1. Cu2CrF6 (Pnnm): r2SCAN+U magnetic moment at the Cu site -0.43 μB, magnetic moment at the Cr site 2.43 μB
2. YB5O9 (P21/c): r²SCAN average Y Bader charge 2.38 e, average B Bader charge 2.44 e, average O Bader charge -1.62 e
3. Sr4Zn3Si5 (P-6m2): r²SCAN Drude plasma frequency 3.36 eV, Fermi-surface rms average of vF 6.04 ×10⁵ m/s, product of electrical resistivity ρ and carrier mean free path λ 29.7 ×10⁻¹⁶ Ω m², ωp,min 0.39 eV, ωp,max 4.10 eV, resistivity–mean free path product along the best axis 20.1 ×10⁻¹⁶ Ω m²
4. Li3Mg3In2 (R3m): r²SCAN unscreened plasma energy of the conduction electrons 4.96 eV, minimum unscreened ħω_p over polarizations 4.91 eV, energy of the lowest-lying plasmon 11.14 eV, total solar absorptance of an opaque surface 38 %, T_lum (film thickness 10 nm) 7 %, bandwidth of hyperbolic dispersion 0.00 eV
5. Zn2Sn2Sb3P (C2): r2SCAN+rVV10 conduction-band density-of-states effective mass 0.14 m₀, effective density of states in the conduction band at 300 K 1.3e+18 per cm³, E_CB2 − E_CB1 0.34 eV, hole effective mass 0.23 m₀, effective hole mass for density of states calculations 0.45 m₀, 300 K effective density of valence-band states NV 7.5e+18 per cm³
6. La3Ag2Ga9 (Immm): r²SCAN occupation n_5d per La atom 2.2, La 5d-band center vs. EF (occupied states) -2.65 eV, occupation n_4f per La atom 0.2, La 4f-band center vs. EF (occupied states) -1.80 eV, occupation n_4d per Ag atom 9.7, Ag 4d-band center vs. EF (occupied states) -5.45 eV
7. CaFeF5 (C2/c): r2SCAN+U average Ca Bader charge 1.72 e, average Fe Bader charge 2.16 e, average F Bader charge -0.78 e
8. Li7TcO6 (R3): r²SCAN theoretical E_gap 0.00 eV